Computed values

As substituting for Se in antifluorite Li2Se [Fm-3m] (1 in 16) was studied in PW91, where its cell spin magnetic moment equals 1 Bohr magnetons and its maximum spin magnetic moment on a single atom equals 0.212 Bohr magnetons.

Within DFT (LDA), Re on the Mo site in molybdenite (molybdenum(IV) sulfide) [P6<sub>3</sub>/mmc] (1 in 8) (remark: doubtful) is found to have a cell spin magnetic moment of 0.000 Bohr magnetons and a maximum spin magnetic moment on a single atom of 0.000 Bohr magnetons.

Within DFT-PBE, a neutral Ge monovacancy in ordered Ge<sub>0.5</sub>Si<sub>0.5</sub>O<sub>2</sub> [Cmmm] (24-atom cell) (remark: doubtful: the moment doesn't fit the electron count, so bands are partly filled on this k-mesh) is found to have a cell spin magnetic moment of 3.53 Bohr magnetons and a maximum spin magnetic moment on a single atom of 0.514 Bohr magnetons.

Hg on the Al site in ordered In<sub>0.5</sub>Ga<sub>0.25</sub>Al<sub>0.25</sub>P [P3m1] (1 in 4) was studied in DFT (r2SCAN) (remark: doubtful), where its cell spin magnetic moment equals 0.000 Bohr magnetons and its maximum spin magnetic moment on a single atom equals 0.000 Bohr magnetons.

Within TPSS, Sb on the Se site in Mg<sub>2</sub>HgS<sub>2</sub>Se [P3m1] (1 in 4) (remark: doubtful: the moment doesn't fit the electron count, so bands are partly filled on this k-mesh) is found to have a cell spin magnetic moment of 0.556 Bohr magnetons and a maximum spin magnetic moment on a single atom of 0.106 Bohr magnetons.

Within DFT (r2SCAN), Ti on the In site in Ba<sub>3</sub>In<sub>2</sub>O<sub>5</sub>F<sub>2</sub> [I4/mmm] (1 in 4) (remark: doubtful: the moment doesn't fit the electron count, so bands are partly filled on this k-mesh) is found to have a cell spin magnetic moment of 0.638 Bohr magnetons and a maximum spin magnetic moment on a single atom of 0.193 Bohr magnetons.

Within DFT-PBE, Ga on the Si site in olivine-type Mn<sub>2</sub>SiS<sub>4</sub> (1 in 4) (remark: not the ground state) is found to have a cell spin magnetic moment of 39 Bohr magnetons and a maximum spin magnetic moment on a single atom of 4.527 Bohr magnetons.

A neutral Cd vacancy in CdAlInTe4 [I-4] (35-atom cell) was studied in DFT (r2SCAN) (remark: doubtful: the moment doesn't fit the electron count, so bands are partly filled on this k-mesh), where its cell spin magnetic moment equals 1.248 Bohr magnetons and its maximum spin magnetic moment on a single atom equals 0.155 Bohr magnetons.

Te on the Cl site (next to 6 K) in CsK<sub>5</sub>Cl<sub>6</sub> [C2/m] (16.7% Te) was studied in PBEsol+D3(BJ) (remark: doubtful: the moment doesn't fit the electron count, so bands are partly filled on this k-mesh), where its cell spin magnetic moment equals 0.600 Bohr magnetons and its maximum spin magnetic moment on a single atom equals 0.271 Bohr magnetons.

Within PBEsol+D3(BJ), a neutral Ge monovacancy in ordered Sn<sub>0.5</sub>Ge<sub>0.5</sub>O<sub>2</sub> [Pnc2] (24-atom cell) is found to have a cell spin magnetic moment of 4 Bohr magnetons and a maximum spin magnetic moment on a single atom of 0.392 Bohr magnetons.

Within DFT-PBE, Ga on the Ge site (site 1 of 2) in a sheet of GeAsSe (25% Ga) (remark: doubtful: the moment doesn't fit the electron count, so bands are partly filled on this k-mesh) is found to have a cell spin magnetic moment of 0.521 Bohr magnetons and a maximum spin magnetic moment on a single atom of 0.050 Bohr magnetons.

A neutral P monovacancy in Au<sub>3</sub>PS<sub>3</sub> [R3c] (28-atom cell) was studied in DFT-PBE (remark: doubtful: the moment doesn't fit the electron count, so bands are partly filled on this k-mesh), where its cell spin magnetic moment equals 1.222 Bohr magnetons and its maximum spin magnetic moment on a single atom equals 0.207 Bohr magnetons.

Al on the Sn site in ordered Ge<sub>1.5</sub>Sn<sub>1.5</sub>N<sub>4</sub> [R-3m] (1 in 6) was studied in mBJ, where its cell spin magnetic moment equals 1 Bohr magnetons and its maximum spin magnetic moment on a single atom equals 0.147 Bohr magnetons.

Bi on the vanadium site in HfVO<sub>4</sub> [Pmn2<sub>1</sub>] (1 in 4) was studied in DFT (r2SCAN), where its cell spin magnetic moment equals 1.997 Bohr magnetons and its maximum spin magnetic moment on a single atom equals 1.031 Bohr magnetons.

Within vdW-DF2, a neutral Ga monovacancy (next to 4 P) in ordered GaP<sub>0.4</sub>As<sub>0.6</sub> [I-4m2] (30-atom cell) is found to have a cell spin magnetic moment of 0.998 Bohr magnetons and a maximum spin magnetic moment on a single atom of 0.176 Bohr magnetons.

A neutral F interstitial in RbKRhF6 [F-43m] (36-atom cell) was studied in DFT-PBEsol, where its cell spin magnetic moment equals 5 Bohr magnetons and its maximum spin magnetic moment on a single atom equals 0.768 Bohr magnetons.